optB88-vdW//rev-vdW-DF2 predicts that the surface dissociation step COH* + * → CO* + H* on Al/Ru-terminated RuAl(110) (remark: not checked against measurements) has a reaction energy with each species adsorbed separately of -1.13 eV.
RPBE//r²SCAN+rVV10 predicts that the etch step *RuO3 + *F → RuO3F(g) (the Ru is an adatom, and takes F from the terrace) on Ru(10-10) whose terrace holds 4.4 F atoms per nm² (0.92 nm² cell) (remark: not checked against measurements; its electronic state is in doubt; r2SCAN+rVV10's magnetism here may be an artefact) has a reaction energy with the products still adsorbed of -0.26 eV.